Calculated properties

Compound, Space group, System, Theory, Remark, Result
BiSbSeTe2, -, "Br substituting for Te (next to 3 Bi) in a sheet, 7.14% Br", HSE, -, maximum local spin moment 0.043 μ_B
MgCN2, R-3m, "(10-10) surface, 6.6 Å film", MACE-MPA-0 (machine-learned potential), -, surface formation energy 1.23 J/m²
Ca₆GeO₈, "Fm-3m, No. 225", "neutral native Ge interstitial (Geᵢ), supercell of 30 atoms", GGA-PBEsol, doubtful, net spin magnetisation per cell 0.417 μ_B; maximum local spin moment 0.054 μ_B
ScFe4As2, P42/mnm, "(100) surface, 10.4 Å film", DFT-LDA, -, magnetic moment 0.97 μ_B/atom
HgCd₄MgS₆, "Cm, No. 8", "neutral vacant S site (VS) (site 6 of 6), supercell of 36 atoms", HSE, -, calculated maximum gap around the Fermi energy 2.171 eV; calculated electronic gap between occupied and empty levels 2.171 eV
Rb2NiSb2, Cmcm, "(100) surface, 7.3 Å film", HSE, -, electron affinity 1.59 eV
MoTaS₄, "Pc, No. 7", -, r²SCAN+D3(BJ), -, average volume per atom 18.5 A^3/atom
In₄Ni₂MgCa, "Amm2, No. 38", "Cd incorporated on the Ca sublattice (CdCa), 1/4 substitution", GGA-PBEsol, -, substitutional energy 1.50 eV
Pb₃MgS₃Se, "P1, No. 1", "neutral vacant Mg site (VMg), 32-atom supercell, referenced to the pure elements", PET-MAD-S 1.6 (machine-learned potential), -, defect formation energy 3.62 eV
Sr₂NF, -, "film, in (001) orientation,, thickness ~13 Å, Br replacing the outermost F atoms", HISS+SOC, -, calculated band gap 2.51 eV
Ga₄TeSeS₂, "Pm, No. 6", "free-standing 2D crystal, 1 monolayer", rVV10, -, cleaving energy 0.30 J/m²
Zn5S2Te3, I-4m2, -, GGA-PBEsol, -, calculated maximum gap around the Fermi energy 1.115 eV; calculated electronic gap between occupied and empty levels 1.115 eV